Computed values

## amorphous InGaZnO4 (cooled at 270 K/ps), Ga atom (bonded to 4 O; 3.52 Å from the defect) at an O vacancy holding one H (charge -1; as H on metal; the missing O was bonded to 1 In, 1 Ga and 2 Zn; nearest metals Zn at 1.7 Å, Zn at 1.8 Å, Ga at 1.8 Å, In at 2.6 Å and Zn at 3.3 Å)
DFT (r2SCAN) results
remark: such values missed their lab check; a learned potential made the glass; it may ionize in a larger cell; metals trap two of the electrons, and in HSE06 such forms are almost never as stable as charge +1
quadrupole coupling C_Q of ⁷¹Ga: 13.6 MHz
field-gradient asymmetry η: 0.57